First-principles data

Si DB backed by three C atoms near the interface of SiO2 with the polar faces of 4H-SiC, interface model 3, 0.6 Å into the 4H-SiC from interface 1, the Si face, (0001), of 4H-SiC against SiO2, total charge -1, reaction: Si-H + H in a bond of the channel → bare Si + H2 / r2SCAN meta-GGA (remark: one path at one site in one model; the bonds that change differ from those named; the same calculation in HSE06 missed its lab check) / E_a (forward): 1.55 eV / energy of the transition state relative to the final state: 0.91 eV / reaction energy ΔE_r (E_FS − E_IS): 0.64 eV